Formula; System; Functional; Remark; Result
reaction AlH3(N(CH3)3)* → AlH3* + N(CH3)3* on Mo(110) precovered with 10.7 F per nm²; A = 1.12 nm²; harmonic transition-state theory on RPBE//rev-vdW-DF2; "the layer has a lower arrangement that the search missed; the barrier may be too high, as the path starts above the reactants' lowest state; the layer rearranges into a higher form than its reference, and a lower one may exist; only an estimate, as no saddle converged; may be too fast, as any rise to the separated fragments isn't counted"; log10 of the unblocked reaction probability per gas-surface encounter at 300 °C (no blocking by the layer) -0.9
the reaction N2H4* → NH2NH* + H* on Ru(0001) precovered with 0.6 cymene per nm²; 1.59 nm² cell, cymene: p-cymene; harmonic transition-state theory on RPBE//rev-vdW-DF2; any barrier to entering the layer is left out; log10 of the unblocked reaction probability per gas-surface encounter at 300 °C (no blocking by the layer) -5.1
AlCl3* dissociation to AlCl2* + Cl* over Cu-precovered (21.9 nm⁻²), Al-terminated θ-CuAl2(001); A = 1.46 nm²; harmonic transition-state theory on optB88-vdW//rev-vdW-DF2; "the same calculation in rev-vdW-DF2 missed its lab check on clean surfaces' barriers; the layer has a lower arrangement that the search missed; the barrier may be too high, as the path starts above the reactants' lowest state; the saddle has no imaginary mode on a rigid slab; the surface itself rearranges; counts from the reactant's rearranged layer; the top may be too high, as its layer is in a higher form than the reactant's; the layer is metastable; the saddle is mainly another motion than the bond's breaking; may be too fast, as any rise to the separated fragments isn't counted"; log10 γ at 300 °C, γ = reaction probability per gas-surface collision 0.0
surface reaction C2H4_ads → CH2CH_ads + H_ads on Rh(111) with 6.0 × 10¹⁴ cm⁻² of preadsorbed CH3C; A = 1.01 nm²; harmonic transition-state theory on optB88-vdW//rev-vdW-DF2; "the same calculation in rev-vdW-DF2 missed its lab check on clean surfaces' barriers; any barrier to entering the layer is left out"; log10 of the unblocked reaction probability per gas-surface encounter at 300 °C (no blocking by the layer) -1.8